First-principles data

When the reaction Hf* + 4 F* + 4 iPrOH(g) → Hf vacancy + Hf(OiPr)4(g) + 4 HF(g) at a top Hf atom (originally bonded to 6 F; already out on the surface, 6.3 Å from its lattice site) on fluorinated (1̄11) surface of monoclinic HfO₂ with 18.3 F atoms per nm² (rebuilt surface, 1.31 nm² simulation cell) is calculated with HSE06-D3(BJ)//r2SCAN+rVV10 (remark: r2SCAN+rVV10 missed its lab check on which materials etch; the surface has many rebuilt forms, and lower ones may exist; the surface is metastable, as it has a lower form), the ΔE_overall per atom removed is 4.00 eV.
When the reaction Hf* + 4 F* + 4 Hacac(g) → Hf vacancy + Hf(acac)4(g) + 4 HF(g) at a top Hf atom (originally bonded to 6 F) on amorphous HfOF2 (1.39 nm² cell) is calculated with ωB97M-V//r2SCAN+rVV10 (remark: r2SCAN+rVV10 missed its lab check on which materials etch; one site of one small amorphous model), the ΔE_overall per atom removed is 2.62 eV.
We ran HSE06-D3(BJ)//r2SCAN+rVV10 on the reaction Pb* + 2 F* + PMe3(g) → Pb vacancy + PbF2(PMe3)(g) at a top Pb atom (originally bonded to 7 F) on β-PbF2(111) (1.35 nm² cell) (remark: not checked against measurements; the vacancy's form may be peculiar to r2SCAN+rVV10) and found that its ΔE_overall per atom removed is 2.19 eV.
When the reaction Al* + 3 F* + CH4(g) → Al vacancy + AlF2(CH3)(g) + HF(g) at a top Al atom (originally bonded to 3 F and 3 O) on fluorinated (0001)-oriented alpha-phase Al₂O₃, fluorine areal density 10.2×10¹⁴ cm⁻² (rebuilt surface, 1.37 nm² simulation cell) is calculated with RPBE//r2SCAN+rVV10 (remark: r2SCAN+rVV10 missed its lab check on which materials etch; the surface has many rebuilt forms, and lower ones may exist), the ΔE_overall per atom removed is 4.41 eV.
When the reaction Zr* + 4 F* + SiH4(g) → Zr vacancy + ZrHF3(g) + SiH3F(g) at a top Zr atom (originally bonded to 6 F) on (1̄11) face of β-ZrF₄ (cell area 1.80 nm²) is calculated with r2SCAN+rVV10 (remark: this method missed its lab check on which materials etch), the ΔE_overall per atom removed is 3.84 eV.
We ran ωB97M-V//r2SCAN+rVV10 on the reaction Ga* + 3 F* + CH3CN(g) → Ga vacancy + GaF3(CH3CN)(g) at a top Ga atom (originally bonded to 5 F) on 5-coordinated surface site of GaF₃ (011̄2) (cell area 2.01 nm²) (remark: not checked against measurements) and found that its ΔE_overall per atom removed is 3.35 eV.
We ran HSE06-D3(BJ)//r2SCAN+rVV10 on the reaction Mn* + 2 Cl* + HBr(g) → Mn vacancy + MnClBr(g) + HCl(g) at a top Mn atom (originally bonded to 5 Cl) on MnCl2(10-14) (1.58 nm² cell) (remark: r2SCAN+rVV10 missed its lab check on which materials etch) and found that its ΔE_overall per atom removed is 2.88 eV.
When the reaction Y* + 3 F* + 2 SiBr4(g) → Y vacancy + YFBr2(g) + 2 SiFBr3(g) at a top Y atom (originally bonded to 8 F) on YF₃(010) (cell area 1.66 nm²) is calculated with RPBE//r2SCAN+rVV10 (remark: r2SCAN+rVV10 missed its lab check on which materials etch), the ΔE_overall per atom removed is 2.66 eV.
We ran r2SCAN+rVV10 on the reaction Hf* + 4 F* + 2 Hhfac(g) → Hf vacancy + HfF2(hfac)2(g) + 2 HF(g) at a top Hf atom (originally bonded to 6 F) on HfF₄(1̄11) (cell area 1.78 nm²) (remark: this method missed its lab check on which materials etch) and found that its ΔE_overall per atom removed is 2.43 eV.
When the reaction La* + 3 Cl* + dmpe(g) → La vacancy + LaCl3(dmpe)(g) (dmpe = 1,2-bis(dimethylphosphino)ethane) at a top La atom (originally bonded to 8 Cl) on LaCl₃(101̄0) (cell area 1.96 nm²) is calculated with r2SCAN+rVV10 (remark: not checked against measurements), the ΔE_overall per atom removed is 2.96 eV.
When the etch reaction InF3(s) + Htfac(g) → InF2(tfac)(g) + HF(g) (tfac = trifluoroacetylacetonate) of InF₃ (bulk) (space group R-3c) is calculated with ωB97M-V//r2SCAN+rVV10 (remark: only r2SCAN+rVV10 has a lab check's verdict), the ΔE_overall per atom removed is 2.62 eV.
When the reaction Sr* + 2 F* + 2 HI(g) → Sr vacancy + SrI2(g) + 2 HF(g) at a top Sr atom (originally bonded to 7 F) on SrF2(111) (1.29 nm² cell) is calculated with rev-vdW-DF2//r2SCAN+rVV10 (remark: r2SCAN+rVV10 missed its lab check on which materials etch), the ΔE_overall per atom removed is 5.74 eV.
When the reaction Al* + 3 F* + 3 HI(g) → Al vacancy + AlI3(g) + 3 HF(g) at a top Al atom (originally bonded to 6 F) on α-AlF₃(011̄2) at the hexacoordinated surface site (cell area 1.92 nm²) is calculated with ωB97M-V//r2SCAN+rVV10 (remark: r2SCAN+rVV10 missed its lab check on which materials etch), the ΔE_overall per atom removed is 6.49 eV.
When the reaction Hf* + 4 Cl* + 2 SMe2(g) → Hf vacancy + HfCl4(SMe2)2(g) at a top Hf atom (originally bonded to 4 O and 3 Cl) on chlorinated monoclinic HfO2(-111), with 9.2 Cl per nm² (1.31 nm² cell) is calculated with rev-vdW-DF2//r2SCAN+rVV10 (remark: not checked against measurements; includes the strain of a crowded layer; may include a rearrangement of the surface), the ΔE_overall per atom removed is -0.69 eV.
When the reaction Cu* + Cl* + HI(g) → Cu vacancy + CuI(g) + HCl(g) at a top Cu atom (originally bonded to 3 Cl) on CuCl(110) (1.60 nm² cell) is calculated with RPBE//r2SCAN+rVV10 (remark: r2SCAN+rVV10 missed its lab check on which materials etch; the whole slab distorted, so it may not be the real surface), the ΔE_overall per atom removed is 1.15 eV.
We ran RPBE//r2SCAN+rVV10 on the reaction Hf* + 4 F* + Sn(acac)2(g) → Hf vacancy + HfF3(acac)(g) + SnF(acac)(g) at a top Hf atom (originally bonded to 6 F) on HfF4(-111) (1.78 nm² cell) (remark: r2SCAN+rVV10 missed its lab check on which materials etch) and found that its ΔE_overall per atom removed is 0.64 eV.
When the reaction Sn* + 4 F* + 2 Zn(C2H5)2(g) → Sn vacancy + SnF2(C2H5)2(g) + 2 ZnF(C2H5)(g) at a top Sn atom (originally bonded to 5 O and 1 F) on fluorinated rutile SnO2(110), with 9.3 F per nm² (1.29 nm² cell) is calculated with HSE06-D3(BJ)//r2SCAN+rVV10 (remark: r2SCAN+rVV10 missed its lab check on which materials etch; sensitive to the slab's thickness), the ΔE_overall per atom removed is 4.12 eV.
When the etch reaction ScF3(s) + CH3COOH(g) → ScF2(CH3COO)(g) + HF(g) of ScF₃ (bulk) (space group Pm-3m) is calculated with r2SCAN+rVV10, the ΔE_overall per atom removed is 3.29 eV.
When the etch reaction 1/2 Sc2O3(s) + 3 CH3COOH(g) → Sc(CH3COO)3(g) + 1.5 H2O(g) of bulk Sc2O3 (space group Ia-3) is calculated with rev-vdW-DF2//r2SCAN+rVV10 (remark: only r2SCAN+rVV10 has a lab check's verdict), the ΔE_overall per atom removed is 0.51 eV.
When the reaction Ni* + 2 Cl* + CH3OH(g) → NiCl(OCH3)(g) + HCl(g) at the added Ni atom (originally bonded to 4 Cl) on NiCl₂(101̄4) with a single NiCl₂ unit added (cell area 1.44 nm²) is calculated with r2SCAN+rVV10 (remark: this method missed its lab check on which materials etch), the ΔE_overall per atom removed is 2.09 eV.
When the reaction Ni* + 2 HCl(g) + 2 N2H4(g) → NiCl2(N2H4)2(g) + H2(g) at the added Ni atom (originally bonded to 3 Ni) on Ni(111) + adatom (cell area 1.30 nm²) is calculated with r2SCAN+rVV10 (remark: not checked against measurements; another spin state is close in energy), the ΔE_overall per atom removed is -3.12 eV.
We ran HSE06-D3(BJ)//r2SCAN+rVV10 on the reaction Mg* + 2 HCl(g) + en(g) → Mg vacancy holding 2 H + MgCl2(en)(g) (en = ethylenediamine) at a top Mg atom (originally bonded to 5 O) on bare MgO(100) (1.41 nm² cell) (remark: not checked against measurements) and found that its ΔE_overall per atom removed is -0.99 eV.
We ran RPBE//r2SCAN+rVV10 on the reaction Ni* + 2 F* + 2 Ga(NMe2)3(g) → Ni vacancy + Ni(NMe2)2(g) + 2 GaF(NMe2)2(g) at a top Ni atom (originally bonded to 5 F) on NiF2(110) (1.20 nm² cell) (remark: r2SCAN+rVV10 missed its lab check on which materials etch; its electronic state is in doubt) and found that its ΔE_overall per atom removed is 1.16 eV.
When the reaction Pd* + 2 Cl* + 2 CH3CN(g) → Pd vacancy + PdCl2(CH3CN)2(g) at a top Pd atom (originally bonded to 4 Cl) on α-PdCl₂(110) surface (cell area 1.55 nm²) is calculated with HSE06-D3(BJ)//r2SCAN+rVV10 (remark: not checked against measurements), the ΔE_overall per atom removed is 2.81 eV.
We ran ωB97M-V//r2SCAN+rVV10 on the etch reaction CoCl2(s) + 2 H2O(g) → Co(OH)2(g) + 2 HCl(g) of CoCl₂ (bulk) (space group R-3m) (remark: only r2SCAN+rVV10 has a lab check's verdict) and found that its ΔE_overall per atom removed is 4.11 eV.
We ran r2SCAN+rVV10 on the etch reaction FeF3(s) + HBr(g) → FeF2Br(g) + HF(g) of bulk FeF3 (space group R-3c) and found that its ΔE_overall per atom removed is 2.53 eV.
We ran HSE06-D3(BJ)//r2SCAN+rVV10 on the reaction Ag* + Cl* + H(Me2amd)(g) → Ag vacancy + Ag(Me2amd)(g) + HCl(g) (Me2amd = N,N'-dimethylacetamidinate) at a top Ag atom (originally bonded to 4 Cl) on AgCl(100) (cell area 1.81 nm²) (remark: r2SCAN+rVV10 missed its lab check on which materials etch; the whole slab distorted, so it may not be the real surface) and found that its ΔE_overall per atom removed is 4.05 eV.
We ran RPBE//r2SCAN+rVV10 on the etch reaction ZnF2(s) + Hdmae(g) → ZnF(dmae)(g) + HF(g) (dmae = 2-dimethylaminoethoxide) of bulk ZnF2 (space group P42/mnm) (remark: only r2SCAN+rVV10 has a lab check's verdict) and found that its ΔE_overall per atom removed is 1.24 eV.
We ran HSE06-D3(BJ)//r2SCAN+rVV10 on the reaction La* + 3 F* + 2 CH3CN(g) → La vacancy + LaF3(CH3CN)2(g) at a top La atom (originally bonded to 9 F) on LaF3(0001) (1.33 nm² cell) (remark: not checked against measurements) and found that its ΔE_overall per atom removed is 4.34 eV.
We ran ωB97M-V//r2SCAN+rVV10 on the reaction Cd* + 2 F* + 2 Hacac(g) → Cd vacancy + Cd(acac)2(g) + 2 HF(g) at a top Cd atom (originally bonded to 7 F) on CdF₂(111) (cell area 1.50 nm²) (remark: r2SCAN+rVV10 missed its lab check on which materials etch) and found that its ΔE_overall per atom removed is 3.77 eV.
When the reaction Ba* + 2 F* + 2 NH3(g) → Ba vacancy + BaF2(NH3)2(g) at a top Ba atom (originally bonded to 7 F) on BaF₂(111) (cell area 1.48 nm²) is calculated with rev-vdW-DF2//r2SCAN+rVV10 (remark: not checked against measurements), the ΔE_overall per atom removed is 4.24 eV.
When the etch reaction 1/2 Y2O3(s) + 3 HCl(g) + en(g) → YCl3(en)(g) + 1.5 H2O(g) (en = ethylenediamine) of Y₂O₃ (bulk) (space group Ia-3) is calculated with HSE06-D3(BJ)//r2SCAN+rVV10 (remark: only r2SCAN+rVV10 has a lab check's verdict), the ΔE_overall per atom removed is -1.18 eV.